Simulation summary

monoclinic HfO2 in P2_1/c, silver substituting for hafnium, charge -2, spin 1/2, about C1 symmetry, nucleus: Hf with 7 O at 1.99 to 2.27 Å, 3.7 Å from the atom with the most spin | DD-PBE0 on HSE06 geometries (remark: hardly checked against measurements for such a metal; the isotropic part lacks core polarization) | isotropic ¹⁷⁷Hf hyperfine coupling a 12.8 MHz | axial ¹⁷⁷Hf hyperfine coupling b (A∥ = a + 2b) 1.19 MHz
free-standing (101) slab of tetragonal (P42/nmc) ZrO2 with 6 cation layers, indexed on a 3.6 × 3.6 × 5.2 Å cell, bare, doped with 1 Al for Zr and 1 F for O per 45 Å² cell, dopants in the middle layers | r²SCAN+rVV10 (remark: not checked against measurements) | mean effective coordination number of Al 4.5 | mean bond length of Al 1.850 Å | mean Bader charge of Al 2.51 e | mean number of cations bound to F 3 | mean bond length of F 2.330 Å | mean Bader charge of F -0.88 e
interstitial H atom close to the interface of amorphous Al2O3 with single-layer MoS2, within amorphous Al2O3, 5.7 Å off interface 2, attached to 1 O in charge state q = +1, to 2 Al in charge state q = -1 | TASK (remark: one site in one model; one charge is only metastable; its depth differs with its charge; the same calculation in HSE06 missed its lab check) | transition level above valence band of monolayer MoS2 (+1/0) 4.20 eV | transition level above valence band of monolayer MoS2 (+1/-1) 2.01 eV
reaction Mo(C6H6)(CO)3* → Mo(cyclo[CCHCHCHCHCH])(CO)3* + H* on Mo(110) | harmonic transition-state theory on r²SCAN+rVV10//rev-vdW-DF2 (remark: the same calculation in rev-vdW-DF2 missed its lab check on barriers; an adsorbate's ring lies on the surface, and has nearly left its metal; it probably has a faster way to split) | log10 of the backward rate constant in s⁻¹ (300 °C, per site at unit coverages) 0.0
wurtzite ZnO in P63mc, C on O's site, charge +4, C relaxed off the site, like an interstitial beside a vacancy, no free-carrier scattering, 1e20 defects/cm³ | r²SCAN + T-matrix and Boltzmann transport (remark: this method missed its lab check on dopants that give free carriers; the longest shear waves are probably too slow; rough, as an atom is too loosely held to be harmonic) | mean phonon-defect scattering rate from the mass change alone (0.5 THz) 4.5e-05 ns⁻¹ | mean phonon-defect scattering rate from the mass change alone (1 THz) 0.00062 ns⁻¹
Ca-substituted Zn0.67Mg0.33O in the rocksalt structure (Ca cation-site fraction 16.7%), zero external stress, random alloy modelled by one Zn24Mg16Ca8O48 SQS | r²SCAN+rVV10 | effective coordination number of O 5.7 | mean bond length of O 2.151 Å
amorphous mixed oxide of indium, gallium and zinc in the atomic proportions 2:3:1, Ga atom (with a share of the trapped electrons; neighbours O at 1.88, 1.90 and 1.91 Å; nearest metal Ga at 2.38 Å; 2.33 Å from the defect) at interstitial H (charge -1; as a hydroxyl; nearest metals Ga at 2.1 Å, Ga at 2.3 Å, In at 2.4 Å, Zn at 2.7 Å and Zn at 3.2 Å) | LAK ΔSCF on r²SCAN geometries (remark: not checked against measurements; a learned potential made the glass; the structure isn't a minimum in HSE06; metals trap two of the electrons, and in HSE06 such forms are almost never as stable as charge +1; without the cell's charged background, about 0.2 eV higher per unit of positive charge) | core-level Ga 2p binding-energy shift (relative to its element's mean in the defect-free film) -0.88 eV
trigonal NNb2 in P-31m, magnesium diffusion by exchange with a vacancy, substituting for Nb, as a complex with a vacant Nb site | r²SCAN | Bader charge of Mg (at the transition state) 1.63 e | magnetic moment of Mg (at the transition state) 0 μB | relaxation volume (at the transition state) -1.2 Å³ | shortest Mg-N distance (at the transition state) 2.18 Å